DFT results

4H-SiC, O-for-C substitution complexed with a B-for-Si substitution, 4H polytype, charge 0, spin 1/2, on the hexagonal site of C and the quasi-cubic site of Si, about Cs symmetry, nucleus: C with 4 Si at 1.88 to 1.92 Å, 4.41 Å from the atom with the most spin | r²SCAN on HSE06 geometries (remark: in a test radical the isotropic part was over 25% off the all-electron value) | isotropic ¹³C hyperfine coupling a 29.1 MHz | axial ¹³C hyperfine coupling b (A∥ = a + 2b) 1.25 MHz